| formula | space group | observed | theory | remark | formation energy from the elements [eV per atom] |
|---|---|---|---|---|---|
| Y2Mn3CoGa4 | P-4m2, #115 | - | r2SCAN meta-GGA | not the ground state | -0.43 |
| RhTeBr | P3m1, #156 | - | r2SCAN meta-GGA | doubtful: it includes the strain energy of another functional's geometry | -0.63 |
| Ti4Pd2Si3Ge | Amm2 | - | RPA@r²SCAN | - | -0.72 |
| CdZn2O3 | P3m1, #156 | - | MACE-MPA-0+D3(BJ) (machine-learned potential) | - | -1.39 |
| ZrFe2Ge | Fm-3m, #225 | - | vdW-DF | - | -0.19 |
| Ni2CoSn | F-43m, #216 | - | SCAN | doubtful: it includes the strain energy of another functional's geometry | -0.04 |
| Ti6Cr7 | R-3m, #166 | - | MACE-MPA-0 (machine-learned potential) | - | -0.01 |
| C13H6S12 | P-1, #2 | - | PET-MAD-S 1.6 (machine-learned potential) | doubtful: it includes the strain energy of another functional's geometry | 0.19 |
| BaHfP2 | R-3m | - | SCAN+rVV10 | - | -1.28 |
| ScTa2In4 | I4/mmm, #139 | - | MS-PBEl | doubtful: it includes the strain energy of another functional's geometry | -0.06 |
| Al3In3P2As3Sb | Pmm2, #25 | - | PET-OMAD-S (machine-learned potential) | - | -0.27 |
| Sn4S6SeTe | P3m1, #156 | - | rev-vdW-DF2 | - | -0.41 |
| MgSc2Zr | P4/mmm, #123 | - | r2SCAN meta-GGA | - | -0.05 |
| Co2Pd2Mn | I4mm, #107 | - | PET-OMat-S (machine-learned potential) | - | -0.04 |
| Hf2ZrTaW4Si4 | Amm2, #38 | - | DFT (PBEsol) | - | -0.45 |
| NbRe2S4Se2 | P3m1, #156 | - | DFT-LDA | doubtful: it includes the strain energy of another functional's geometry | -0.57 |
| InGaAlP3 | P3m1 | - | r2SCAN meta-GGA | - | -0.51 |
| SnCdS2 | P-3m1, #164 | - | DFT (PBEsol) | - | -0.43 |
| Sn3Si2 | R3m | - | r2SCAN meta-GGA | - | 0.14 |
| Zn2Zr3O8 | C2/m | - | DFT (PBEsol) | - | -2.74 |
| 2,5-dithiobiurea (C2H6N4S2) | P21/c, #14 | - | rVV10 | - | -0.03 |
| magnesium scandium sulfide (MgSc2S4) | R-3m, #166 | - | rev-vdW-DF2 | - | -1.70 |
| MgAg2SnS4 | I222 | - | r2SCAN meta-GGA | - | -0.63 |
| Ti3Si2O | C2/m | - | r2SCAN meta-GGA | - | -1.05 |
| Ta3B2 | P4/mbm, #127 | - | rev-vdW-DF2 | - | -0.68 |
| Li3BiO4 | P2/c, #13 | - | HSE06 hybrid DFT | - | -1.57 |
| LaLuNi4Ga2 | P-6m2, #187 | - | WC | - | -0.54 |
| InGaAsSb | Pmmn | - | N12 | - | 0.00 |
| SrBiCuS2Se | Cmcm, #63 | - | PET-OMat-S (machine-learned potential) | - | -0.87 |
| TaRuW2Mo2 | I4/mmm, #139 | - | HSE06 hybrid DFT | - | 0.06 |
| C4H6Se | C2/c, #15 | - | DFT-LDA | - | 0.07 |
| sodium carbide (NaC) | Immm, #71 | Na2C2 (I41/acd): formation enthalpy = 17.16 kJ/mol (298 K) | PET-OMat-S (machine-learned potential) | - | 0.15 |